First-principles data

Al adatom on Al-terminated fluorite AuAl2(111), ideal cut, lowest-energy termination
functional: r2SCAN
remark: not checked against measurements; this ideal face wouldn't be stable in equilibrium
effective formation energy at 300 °C relative to the stoichiometric bulk crystal: 0.07 eV

Ti vacancy on Si-terminated C49 TiSi2(021), ideal cut
functional: r2SCAN
remark: not checked against measurements; its lowest form is Si vacancy plus Ti vacancy plus Si adatom; another, rearranged cut of this plane is lower; this ideal face wouldn't be stable in equilibrium
effective formation energy at 300 °C relative to the stoichiometric bulk crystal: 0.62 eV

Hf vacancy on Si-terminated C49 HfSi2(021), ideal cut
functional: PBEsol
remark: not checked against measurements; its lowest form is Si vacancy plus Hf vacancy plus Si adatom; a lower form of the defect may exist; another, rearranged cut of this plane is lower; this ideal face wouldn't be stable in equilibrium
effective formation energy at 300 °C relative to the stoichiometric bulk crystal: 1.06 eV

the Al vacancy on Lu-terminated C15 Al2Lu(100), ideal cut, lowest-energy termination
functional: PBEsol
remark: not checked against measurements; its lowest form is Lu vacancy plus Lu on Al's site; this ideal face wouldn't be stable in equilibrium
effective formation energy at 300 °C relative to the stoichiometric bulk crystal: 0.42 eV

Al_ads on Al-terminated D0_22-Al3Nb(110), ideal cut, lowest-energy termination
functional: r2SCAN
remark: not checked against measurements
effective formation energy at 300 °C relative to the stoichiometric bulk crystal: 0.63 eV

Ru_ad on Al/Ru-terminated Ru2Al3(103) (Os2Al3 prototype), ideal cut, lowest-energy termination
functional: PBEsol
remark: not checked against measurements; uses lower magnetic states in which it wasn't relaxed
effective formation energy at 300 °C relative to the stoichiometric bulk crystal: 1.08 eV

tantalum disilicide in No. 180, Si_Ta–V_Ta defect complex
functional: r2SCAN
remark: this method missed its lab check on diffusion in compounds
effective formation energy at 300 °C and exact stoichiometry: 5.05 eV

copper dialuminide in No. 140, Cu monovacancy
functional: r2SCAN
remark: this method missed its lab check on diffusion in compounds
effective formation energy at 300 °C and exact stoichiometry: 0.84 eV

AlPt in No. 198, Pt monovacancy
functional: PBEsol
remark: the same calculation in r2SCAN missed its lab check on diffusion in compounds
effective formation energy at 300 °C and exact stoichiometry: 1.56 eV

Ru2Si in Pnma, Ru-Si divacancy
functional: RPBE
remark: the same calculation in r2SCAN missed its lab check on diffusion in compounds; its lowest form is 2 × Ru vacancy plus Ru on Si's site
effective formation energy at 300 °C and exact stoichiometry: 3.23 eV

Ni vacancy on Al-terminated D513 Ni2Al3(10-10), ideal cut, lowest-energy termination
functional: RPBE
remark: not checked against measurements; its lowest form is Al vacancy plus Al on Ni's site
effective formation energy at 300 °C relative to the stoichiometric bulk crystal: 0.14 eV

the Al adatom on Al/Mo-terminated A15 Mo3Al(100), ideal cut, lowest-energy termination
functional: RPBE
remark: not checked against measurements; this ideal face wouldn't be stable in equilibrium
effective formation energy at 300 °C relative to the stoichiometric bulk crystal: -0.26 eV

platinum dialuminide in No. 225, Al monovacancy
functional: r2SCAN
remark: this method missed its lab check on diffusion in compounds
effective formation energy at 300 °C and exact stoichiometry: 2.07 eV

the Si vacancy on Si-terminated CuAl2-type Ta2Si(211), ideal cut
functional: r2SCAN
remark: not checked against measurements; its lowest form is Ta vacancy plus Ta on Si's site; may include the magnetism of the slab's underside; another, rearranged cut of this plane is lower; this ideal face wouldn't be stable in equilibrium
effective formation energy at 300 °C relative to the stoichiometric bulk crystal: 1.22 eV

Mo3Al8 in No. 12, Al self-interstitial, cell with β = 101°
functional: r2SCAN
remark: not checked against measurements
effective formation energy at 300 °C and exact stoichiometry: 4.07 eV

vacancy on the Al sublattice at the Al/Zr-terminated (100) facet of L1_2-type Zr3Al, top atoms shifted to the lowest form found in the cut's own cell
functional: RPBE
remark: not checked against measurements; uses lower magnetic states in which it wasn't relaxed
effective formation energy at 300 °C relative to the stoichiometric bulk crystal: 0.97 eV